DFT results

Compound & Symmetry & System & Functional & Remark & Density of states within about 0.4 eV of the Fermi level [states/eV per atom] \\
\hline
trigonal ordered CdSe0.5Te0.5 & No. 164 & - & PBE & - & 0.248 \\
Sb2GaAlN4 & P3m1 & - & PBE & - & 0.217 \\
spinel Mg2VO4 & - & ferromagnetic (001) sheets with alternating magnetization & LDA & doubtful: the average over energy may be far from the value at the Fermi level itself, and can even change the other way & 0.383 \\
Bi2Sr2CaCu2O8 (Bi2212) & No. 139 & - & r2SCAN+rVV10 & doubtful & 0.157 \\